crystal; space group; system; theory; remark; result
gas-phase ion-pair formation e⁻ + CF3CH=CHF → CF3CCHF⁺ (rearranged) + H⁻ + e⁻; -; parent molecule: (E)-1,3,3,3-tetrafluoropropene; B2GP-PLYP-D3(BJ)//ωB97X-D3(BJ); not checked against measurements; thermodynamic energy threshold E_thr at 0 K 12.14 eV
Ru; P6_3/mmc; substitutional S solute on the Ru site at a coherent (10-12) twin boundary; r2SCAN; "not checked against measurements; the reference site may not be converged; a lower structure may be missing"; segregation energy E_seg at the fault-plane site with the smaller atomic volume, negative if segregation is favourable -1.481 eV
a-HfO2 with a surface OH coverage of 6.7 per nm²; -; "reaction [C6H13S]* + Hf(NMe2)4 → NMe2* + [C6H13S]Hf(NMe2)3 (Hf(NMe2)4 = tetrakis(dimethylamido)hafnium) at a full inhibitor layer of hexanethiol (bound by HexSH + OH* → C6H13S* + H2O; 4.2 per nm²), less one molecule per cell,, 1.19 nm² cell, gas at 10 Pa"; transition-state theory on HSE06-D3(BJ)//r2SCAN+rVV10; "not checked against measurements; from a constrained structure, not a true saddle; in the adsorbed product the ligand only bridges to the surface; one patch of a glass that a learned potential made; the constraint may raise the top; with estimated vibrations"; log10 of the reverse rate constant in s⁻¹ at 250 °C 9.6
Si-I; -; Fe_Si center, charge -1, 1 unpaired electron, no free-carrier scattering, 1e20 defects/cm³; HSE06 (partly with r2SCAN force constants) + T-matrix and Boltzmann transport; "the same calculation in r2SCAN missed its lab check on dopants that give free carriers; leaves out scattering by the defect's spin or reorientation; rough, as its electronic state depends on the k-points"; "mean phonon-defect scattering rate τ⁻¹ at 1 THz from the mass perturbation V_M alone 0.027 ns⁻¹; mean phonon-defect scattering rate τ⁻¹ at 1.5 THz from the mass perturbation V_M alone 0.15 ns⁻¹; mean phonon-defect scattering rate τ⁻¹ at 2 THz from the mass perturbation V_M alone 0.60 ns⁻¹; mean phonon-defect scattering rate τ⁻¹ at 3 THz from the mass perturbation V_M alone 8.0 ns⁻¹; mean phonon-defect scattering rate τ⁻¹ at 4 THz from the mass perturbation V_M alone 42 ns⁻¹; mean phonon-defect scattering rate τ⁻¹ at 6 THz from the mass perturbation V_M alone 24 ns⁻¹"
4-formula-unit SrTiO3 perovskite supercell with 1 Hf substituted for Ti; -; (111) film at -2% biaxial strain, space group P1, pseudocubic axes a ≤ b ≤ c, single domain at 0 K and fixed strain; LDA; "the same calculation in r2SCAN+rVV10 missed its lab check; for one orientation of the dopants; seems to include a switch that may be irreversible; the cell is polar, so this may be a frozen ferroelectric's response; r2SCAN+rVV10 missed a lab check of how strain shifts anatase's soft mode; omits the quantum motion that keeps real SrTiO3 non-polar"; "out-of-plane induced polarization at 1 MV/cm (softer sense) 18.31 μC/cm2; energy density ∫E dP on charging to 1 MV/cm in the softer of the two out-of-plane directions 4.19 J/cm³"
SnS-type GeS monolayer; -; at -2% strain along the armchair axis with the other axis held, in a form with the cell's two metals shifted opposite ways, on the polar form's lattice; r2SCAN; not checked against measurements; energy relative to the polar phase 248.32 meV per 4-atom cell
clean TiN(100) surface; -; "C atom (in C2F3O2; bonded to 2 O and C) of reacted CF3COOH (split into C2F3O2 (on Ti) and H (on N)), coverage 0.86 per nm²"; r2SCAN ΔSCF on r2SCAN+rVV10 geometries; "not checked against measurements; other products may be lower"; "C 1s binding energy shift with respect to C bound to 2 O and another C in gaseous CF3COOH (adsorbate-free surface's work function added) -6.02 eV; initial-state component of the C 1s binding-energy shift with respect to C bonded to 2 O and another C in the free CF3COOH molecule (vacuum-referenced by adding the adsorbate-free surface's work function) -1.24 eV; final-state contribution to the C 1s core-level shift relative to C bonded to 2 O and C in gas-phase CF3COOH after adding the work function of the adsorbate-free surface -4.78 eV"
gas-phase reaction SiH3(OEt) → SiH4 + MeCHO; -; -; transition-state theory on ωB97M(2)//PBE0-D3(BJ); not checked against measurements; "lg(k∞/s⁻¹) at T = 200 °C -19.9; lg(k∞/s⁻¹) at T = 300 °C -14.1; lg(k∞/s⁻¹) at T = 400 °C -10.0"
non-crystalline InGaZnO4 formed by cooling at 270 kelvin per picosecond; -; "In atom (with a share of the trapped electrons; neighbours O at 2.15, 2.19, 2.33 and 2.42 Å; nearest metal Zn at 2.72 Å; 2.77 Å from the defect) at an O vacancy holding one H (charge -1; as H on metal; the missing O was bonded to 2 In and 2 Ga; nearest metals Ga at 2.1 Å, In at 2.4 Å, Ga at 2.4 Å, In at 2.8 Å and In at 3.2 Å)"; LAK ΔSCF on r2SCAN geometries; "not checked against measurements; a learned potential made the glass; it may ionize in a larger cell; metals trap two of the electrons, and in HSE06 such forms are almost never as stable as charge +1; includes a lasting rearrangement of the glass; without the cell's charged background, about 0.2 eV higher per unit of positive charge"; ΔE_B(In 3d) with respect to the pristine-film In average -0.56 eV
Ti(OiPr)4 adsorbed on bare Mo(110); -; coverage 0.65 per nm², intact; r2SCAN+rVV10; -; "shortest interfacial O-Mo bond, adsorbate O to substrate Mo 2.13 Å; largest-magnitude change in Ti-O bond length on adsorption (signed) 0.216 Å; largest-magnitude change in C-O bond length on adsorption (signed) 0.045 Å; largest-magnitude change in C-H bond length on adsorption (signed) 0.022 Å"
clean (101)-oriented anatase-type TiO2 surface; -; "surface Ti atom (bonded to 5 O, and to N of the adsorbate; 0.4 Å below the adsorbate-free surface's top heavy atom) beside the adsorbed product of the step SiMe3(NMe2) → SiMe3* + NMe2*, coverage 0.86 per nm²"; HSE06 ΔSCF on r2SCAN+rVV10 geometries; "its lab check passed, but had no case like this; its calibration, in a metal, may not carry over; the product may have lower forms; less sure for a transition metal in a compound"; Ti 2p3/2 XPS peak position on a binding-energy scale zeroed at the adsorbate-free surface's vacuum level and calibrated with one measured line 463.07 eV
amorphous In-Ga-Zn oxide (In:Ga:Zn = 1:3:6); -; "O atom (bonded to 1 Ga and 3 Zn; 2.81 Å from the defect) at an O vacancy (charge 0; the missing O was bonded to 1 Ga and 2 Zn; nearest metals Ga at 1.5 Å, Zn at 1.6 Å, Zn at 2.6 Å, Ga at 2.9 Å and Zn at 3.7 Å)"; HSE06 on r2SCAN geometries; "such values missed their lab check; a learned potential made the glass; includes a lasting rearrangement of the glass; the sign means little, as η is near 1"; oxygen-17 quadrupolar coupling C_Q 2.10 MHz